Computed values

| Formula | Symmetry | Case | Theory | Remark | Result |
|---|---|---|---|---|---|
| tetragonal Al4Ga4Cu3Ni | I-42m | - | r2SCAN meta-GGA | - | photon-energy span of the hyperbolic band 0.00 eV; C* (CIE L*C*h) 26; L* colour parameter 70; a* (+ red, − green) 19; CIE 1976 colour parameter b* -18; smallest principal plasma frequency ħω_p 7.89 eV |
| Ac4AsS3 | R-3m | - | r2SCAN meta-GGA | - | reflectance contrast between polarisations at 555 nm 2 points |
| KNb3C2S2 | P63/mmc | (0001) surface | r2SCAN meta-GGA | - | surface energy 0.44 J/m^2 |
| Cd2ZnInGaAs2Se2S | Cm | - | r2SCAN meta-GGA | - | shear modulus G 26 GPa; Young's modulus E 67 GPa |
| Rh4Pd6CdSi5 | Pm | (10-1) surface | DFT (PBEsol) | - | surface energy 1.73 J/m^2 |
| trigonal W4B4Se11S | P-3m1 | (0001)-oriented surface | r2SCAN+rVV10 | - | adsorption energy of H2O calculated with this run's functional -0.16 eV |
| monoclinic RuYPb2O6 | C2/m | - | r2SCAN meta-GGA | - | B0 142 GPa |
| cubic Zn3As2Se6 | I-43m | temperature: 900, bands: hse06, carriers: electrons, doping: 19 | phonons at Γ and the response to a field (r2SCAN) | - | static dielectric constant used in AMSET 8.5; effective polar phonon energy 26 meV |
| rhombohedral Mg7Si2Bi2 | R-3m | - | r2SCAN meta-GGA | - | average volume per atom 24.2 Å³ per atom |
| Li2MgGa4 | P63/mmc | (10-10) surface | r2SCAN meta-GGA | - | work function Φ 3.04 eV |
| orthorhombic VSi2 | F222 | (113)-oriented surface | r2SCAN meta-GGA | - | surface energy 2.22 J/m^2 |
| rhombohedral HgMgO2 | R-3m | - | r2SCAN meta-GGA | - | shear modulus G 29.4 GPa; Young's modulus E 80.9 GPa |
| tetragonal Sn2Ge | I4_1/amd | - | r2SCAN meta-GGA | - | shear modulus G 31 GPa; Young's modulus E 77 GPa |
| rhombohedral SnHfO3 | R-3 | - | r2SCAN+rVV10 | - | formation energy per atom -2.75 eV atom⁻¹ |
| monoclinic MoO2H | P2_1/m | - | r2SCAN+U | - | calculated smallest valence-to-conduction band separation at the same k-point 3.50 eV |
| tetragonal TiBiY4Te4 | I4/m | wavelength: 633, thickness: 10 | r2SCAN meta-GGA | - | mean interband contribution to Im ε between 800 and 2500 nm 26.9 |
| tetragonal Al2Zn9Ca | I4_1/amd | - | r2SCAN meta-GGA | - | volumetric mass density 5.91 g/cm^3; atomisation energy per atom 2.03 eV atom⁻¹; density of states at the Fermi level 0.27 per eV per atom |
| monoclinic MoAlO4 | C2/m | temperature: 300 | r2SCAN meta-GGA | - | lattice thermal conductivity along the most conductive direction at 300 K (BTE, r2SCAN) 35.68 W/(m K); average lattice thermal conductivity κL at 300 K without isotope scattering (Boltzmann transport equation, r2SCAN) 26.96 W/(m K); 4ph scattering rate Γ_4ph normalised by the total rate for heat-carrying modes at 300 K (BTE with r2SCAN force constants) 2.8 %; phonon mean-free-path at a normalised accumulated thermal conductivity of 0.5 at 300 K (Peierls–Boltzmann equation, r²SCAN) 41.2 nm; κ_lat along the a axis at 300 K from the phonon Boltzmann equation in r2SCAN 20.80 W/(m K); b-axis κl at T = 300 K obtained by solving the BTE with the r²SCAN functional 35.68 W/(m K) |
| monoclinic Hg2SbAs2P | P2_1 | - | r2SCAN meta-GGA | - | formation energy per atom 0.06 eV atom⁻¹ |
| rhombohedral FeZr2P3O12 | R-3c | - | r2SCAN+U | the magnetic order is undecided | maximum local moment m_max 2.90 Bohr magnetons; magnetization 0.14 T; energy advantage of parallel spin alignment over the best alternative arrangement 0.0 meV per magnetic atom |
| calcite-type AlBO3 | R-3c | temperature: 300 | Boltzmann equation in r2SCAN | - | average κL at 300 K (BTE, r2SCAN) 44.35 W/(m K); worst-direction phonon thermal conductivity kph at 300 K (Boltzmann transport, r2SCAN) 42.60 W/(m K); ratio of largest to smallest principal lattice thermal conductivity at 300 K from the phonon Boltzmann equation at the r²SCAN level 1.06; mean relative spectral width of the phonon modes at 300 K from Boltzmann transport theory at the r²SCAN level 0.55 %; off-diagonal fraction κOD/κL at 300 K (BTE, r2SCAN) 1.03 % |
| rhombohedral ZnCdTeSe | R3m | (11-20)-oriented surface | r2SCAN+rVV10 | - | ionization potential 5.67 eV |
| GdTiNbO6 | Pna21 | gap: HSE06, wavelength: 193, period: 100, width: 30, height: 150 | an index that was given by hand | with an index that was given by hand | polarization extinction ratio (PER) of the wire grid at 193 nm 49.8 dB; 193 nm transmittance as a wire-grid polarizer 28 %; film RI at 193 nm 2.20; extinction coefficient k of the film at 193 nm 1.13 |
| orthorhombic Sc2RbF7 | Cmmm | (100)-oriented surface | r2SCAN meta-GGA | - | ionization potential 9.34 eV |